First-principles data

Y2O3(110) with a MgB2(10-11) overlayer
functional: r²SCAN+rVV10
remark: this method failed a lab check: work of separation
work of separation: 1.31 J/m²

Si0.375Ge0.625/Ge0.9375Sn0.0625 on Ge(001)
functional: HSE06 + spin-orbit coupling
electron barrier from the first layer into the second: 0.175 eV
hole barrier from the first layer into the second: -0.349 eV
computed first layer's gap: 0.719 eV
computed second layer's gap: 0.546 eV

junction between ZnSe0.375Te0.625 and InP on InP(110)
functional: HSE06 + spin-orbit coupling
hole barrier from the first layer into the second: 0.187 eV
computed first layer's gap: 1.838 eV
computed second layer's gap: 1.384 eV

Zn(0001) on ZrO2(111) (baddeleyite structure)
functional: r²SCAN+rVV10 with HSE06 band edges
electron barrier: 1.21 eV

X2 oxyorthosilicate-structured Y2SiO5(001)/Cr(110) interface
functional: r²SCAN+rVV10
remark: this method failed a lab check: a work of adhesion's change between two substrates
work of separation: 1.39 J/m²
work of adhesion (at most twice the metal's surface energy): 1.39 J/m²
contact angle: 124 degrees

C(111) (diamond type)/Ce(111) interface
functional: r²SCAN+rVV10
spacing: 2.16 Å

ZrS2(0001) with a TaO2(100) overlayer
functional: r²SCAN+rVV10
shortest distance across: 2.90 Å
interface dipole: -0.71 eV

MgCN2(01-12) with a Pt3Te4(0001) overlayer
functional: r²SCAN+rVV10
shortest distance across: 3.18 Å
interface dipole: 0.08 eV

amorphous SiO2/largely crystalline HfO2 with a mixed oxide layer of 75% Ta and 25% B
functional: r2SCAN
remark: a learned potential made the glass
threshold shift: -0.189 V
added thickness: 3.079 Å
energy per cation from its crystalline oxide: 0.179 eV

TiAl2 in contact with AlP(001)
functional: r²SCAN with HSE06 band edges
remark: this method failed its lab check
electron barrier: 0.51 eV
hole barrier: 1.75 eV

K2O(110)/LaTaO4(100)
functional: r²SCAN+rVV10 with HSE06 band edges
valence offset (film less substrate): 2.57 eV
conduction offset (film less substrate): 0.78 eV

I4/mmm In(101) on I-42d ZnSnP2(101)
functional: r²SCAN+rVV10
remark: this method failed a lab check: work of separation
work of separation: 1.02 J/m²

ZnSiAs2(110)/AlInP2(112) [zincblende (110)], lattice match 3
functional: r²SCAN+rVV10
remark: not checked against measurements
valence offset (film less substrate): 0.50 eV
conduction offset (film less substrate): 0.02 eV

junction between GaN and In0.1875Ga0.8125N on ZnO(0001)
functional: HSE06 + spin-orbit coupling
electron barrier from the first layer into the second: -0.457 eV
computed first layer's gap: 3.036 eV
computed second layer's gap: 2.402 eV

Y2In in contact with Ge(111)
functional: r2SCAN
interface energy: -1.08 J/m²

La3TaO7(110) with a CaMg2Sb2(0001) overlayer
functional: r²SCAN+rVV10
work of separation: 1.48 J/m²
shortest distance across: 1.98 Å
interface dipole: 2.08 eV

GaAs(110) with a TiO2(112) [I41/amd] overlayer
functional: r²SCAN+rVV10
work of separation: 0.48 J/m²
shortest distance across: 1.86 Å
interface dipole: 0.15 eV

GaPO4(0001) with a Ta2GaC(0001) overlayer
functional: r²SCAN+rVV10
shortest distance across: 2.06 Å
interface dipole: -0.16 eV

ZnAl2Se4(100)/cubic La2O3(110)
functional: r²SCAN+rVV10 with HSE06 band edges
valence offset (film less substrate): -1.98 eV
conduction offset (film less substrate): -3.67 eV

Sr2B2O5(001)/AlP(110)
functional: r²SCAN+rVV10 with HSE06 band edges
valence offset (film less substrate): -3.88 eV
conduction offset (film less substrate): 0.02 eV

Pd(111) on Pb-ended PbTiO3(100) (tetragonal perovskite structure)
functional: r²SCAN+rVV10
remark: this method failed a lab check: a work of adhesion's change between two substrates
work of separation: 1.12 J/m²
work of adhesion (at most twice the metal's surface energy): 1.12 J/m²
contact angle: 114 degrees

ZnAl2O4(110)/MgAl2O4(110)
functional: r²SCAN+rVV10 with HSE06 band edges
valence offset (film less substrate): 0.51 eV
conduction offset (film less substrate): -0.72 eV

CaMg2N2(0001) with a TiTe2(0001) overlayer
functional: r²SCAN+rVV10
remark: this method failed a lab check: work of separation
work of separation: 0.60 J/m²

Pt(100)–monolayer PtS2 interface
functional: r²SCAN+rVV10 with HSE06 band edges
remark: this method failed a lab check: a barrier's change between two contacts, against spectra
electron barrier: 1.20 eV
hole barrier: 1.451 eV

Si(110) with a CdGeAs2(100) overlayer
functional: r²SCAN+rVV10
work of separation: 1.68 J/m²
shortest distance across: 2.32 Å
interface dipole: -0.80 eV

WS2(0001)/AgGaTe2(103)
functional: r²SCAN+rVV10 with HSE06 band edges
valence offset (film less substrate): -0.49 eV
conduction offset (film less substrate): -0.04 eV

trigonal La2O3(0001) with a Ni2B(101) overlayer
functional: r²SCAN+rVV10
remark: this method failed a lab check: work of separation
work of separation: 1.40 J/m²

Pb(001) on B-ended HfB2(0001) (aluminium diboride structure)
functional: r²SCAN+rVV10
work of separation: 2.05 J/m²
work of adhesion (at most twice the metal's surface energy): 0.93 J/m²
contact angle: 0 degrees
spacing: 2.32 Å

Nb4O5(100) with an Ir(110) overlayer
functional: r²SCAN+rVV10
work of separation: 4.92 J/m²
shortest distance across: 2.39 Å
contact potential: 0.75 eV

P4/nmm LaOBr(001) on P-3m1 CaCd2Sb2(0001)
functional: r²SCAN+rVV10
work of separation: 0.29 J/m²
shortest distance across: 3.08 Å
interface dipole: -0.48 eV

WN(0001) with a monoclinic HfZrO4(10-2) overlayer
functional: r²SCAN+rVV10
remark: this method missed its lab check
static permittivity of the film along the normal: 20.8

In2O3(0001) (corundum type)/In(101) interface
functional: r²SCAN+rVV10
spacing: 1.98 Å